First-principles data

Within DFT (PBE), LuV4Al8 [I4/mmm] is found to have a magnetization M of 0.00 Bohr magnetons per atom. CsTiICl₂ [P4/mmm] (-1.5% uniaxial deformation along [100]) was studied in DFT (PBEsol), where its magnetization M equals 0.40 Bohr magnetons per atom.